First-principles data

HSE06 hybrid DFT run on vacancy on the Si site near the interface of the HfO2/SiO2 layers on Si(001), on the Si side, 7.2 Å from interface 1 (SiO2 on the top (001) face of Si), site with 4 Si nearest neighbors (remark: one site in one model; the defect moves or rebonds away from this site; this method missed its lab check) finished: Fermi energy relative to the Si VBM at which charge states -1 and -2 are equally stable = 0.95 eV, thermodynamic transition level (-1/-2), energy below the conduction band minimum of Si = 0.18 eV, ε(-1/-2) − E_VBM, a-SiO2 = 4.92 eV, EC − Et (-1/-2, a-SiO2) = 2.55 eV, ε(-1/-2) − E_VBM, a-HfO2 = 4.16 eV, EC − Et (-1/-2, a-HfO2) = 1.39 eV
HSE06 hybrid DFT run on H-decorated O vacancy close to the interface of SiO2 on Si(001), d_int = 0.5 Å (in a-SiO2, from interface #1) (remark: one site in one model; one charge is only metastable; the passivant doesn't stay bonded at the defect; its rebonding leaves an atom further out short of a bond; this method missed its lab check) finished: Fermi energy relative to the Si VBM at which charge states +3 and +2 are equally stable = -0.03 eV, Fermi energy relative to the Si VBM at which charge states +3 and +1 are equally stable = -1.47 eV, Fermi energy relative to the Si VBM at which charge states +2 and +1 are equally stable = -2.90 eV
r2SCAN meta-GGA run on H interstitial near the Si(111) interface with Si3N4, Δz = 2.4 Å into Si from interface 1, 1 Si bonded in the +1 state, 1 Si in the -1 state (remark: one site in one model; a metastable level in HSE06; the same calculation in HSE06 missed its lab check) finished: Fermi energy relative to the Si VBM at which charge states 0 and -1 are equally stable = 0.73 eV